First-principles data

Crystal & Symmetry & System & Functional & Remark & Result \\
\hline
cubic TaCd3 & No. 221 & - & GGA-PBE & - & density of states within about 0.2 eV of the Fermi energy 0.393 states/eV per atom; ⟨v_F⟩ 5.114 10⁵ m/s; modulus of rigidity (Hill average) 47.23 GPa; E_VRH 122.5 GPa; elastic stiffness constant C11 143.2 GPa; elastic stiffness constant C12 79.40 GPa \\
tetragonal Fe2Co3Ni3 & No. 99 & -0.75% uniaxial strain parallel to [110] & GGA-PBEsol & - & density of states within about 0.2 eV of the Fermi energy 0.803 states/eV per atom; spin polarization around the Fermi energy -55.60 %; largest single-site spin moment (m_max) 2.662 Bohr magnetons; strain energy 0.640 meV/atom; uniaxial stress (tension positive) -2.172 GPa \\
monoclinic PtNi3Ge2Si2 & No. 6 & under biaxial strain of -0.75% in the (001) plane & GGA-PBE & - & density of states within about 0.2 eV of the Fermi energy 0.319 states/eV per atom; strain energy 1.277 meV/atom; half-trace of the in-plane stress tensor (compression negative) -1.863 GPa \\
rhombohedral antimony arsenide & No. 160 & +4.5% [11-20]/[0001] shear strain & r2SCAN+D3(BJ) & - & density of states within about 0.2 eV of the Fermi energy 0.071 states/eV per atom; strain energy 6.921 meV/atom; shearing stress (τ) 1.930 GPa \\
hexagonal MoReS4 & No. 187 & in the unit cell of MoReSe4 & GGA-PBE & - & density of states within about 0.2 eV of the Fermi energy 0.482 states/eV per atom \\
rhombohedral Si2CGe & No. 160 & - & PBE+D3 & - & density of states within about 0.2 eV of the Fermi energy 0.093 states/eV per atom \\
CeRu2Si2 & I4/mmm & -1% biaxial strain in the (001) plane & GGA-PBEsol & doubtful & density of states within about 0.2 eV of the Fermi energy 1.142 states/eV per atom \\
PbZr3C2Ge2 & Cmm2 & - & GGA-PBEsol & - & density of states within about 0.2 eV of the Fermi energy 0.573 states/eV per atom \\
monoclinic ZrTaNbSi6 & No. 3 & - & GGA-PBE & - & density of states within about 0.2 eV of the Fermi energy 0.225 states/eV per atom \\
Si4GeSn3 & Cmm2 & +1.6% biaxial strain in the (001) plane, other dimensions held & GGA-PBEsol & - & density of states within about 0.2 eV of the Fermi energy 0.034 states/eV per atom; strain energy 5.466 meV/atom; half-trace of the in-plane stress tensor (compression negative) 2.227 GPa \\
rhombohedral NbTaCSi & No. 160 & - & PW91 & - & density of states within about 0.2 eV of the Fermi energy 0.682 states/eV per atom; ⟨v_F⟩ 4.907 10⁵ m/s \\
hexagonal TaReSe4 & No. 187 & under 1.5 GPa & PBE+D3(BJ) & - & density of states within about 0.2 eV of the Fermi energy 0.784 states/eV per atom \\
SrCaCd4Bi4 & P2/m & -1.5% biaxial strain in the (001) plane & GGA-PBEsol & doubtful: the average over energy may be far from the value at the Fermi level itself, and can even change the other way & density of states within about 0.2 eV of the Fermi energy 0.053 states/eV per atom \\
orthorhombic GaAlNAs & No. 25 & +1.5% uniaxial strain parallel to [100] & r²SCAN & doubtful & density of states within about 0.2 eV of the Fermi energy 0.065 states/eV per atom \\
WMo4As3P2 & Cm & +2% biaxial strain in the (010) plane, other dimensions held & GGA-PBE & - & density of states within about 0.2 eV of the Fermi energy 0.482 states/eV per atom; strain energy 18.36 meV/atom; half-trace of the in-plane stress tensor (compression negative) 9.193 GPa \\
hexagonal PtSTe & No. 187 & - & LDA & - & density of states within about 0.2 eV of the Fermi energy 0.569 states/eV per atom \\